MACE-MPA-0 (machine-learned potential) run on CaPdAs2O6 (R3) (remark: without LO-TO splitting) finished: top zone-centre optical mode = 742 cm⁻¹
SevenNet-0 (machine-learned potential) run on Cs2RbMg3H9 (R-3m), -2% uniaxial strain along [11-20] (remark: without LO-TO splitting) finished: top zone-centre optical mode = 1090 cm⁻¹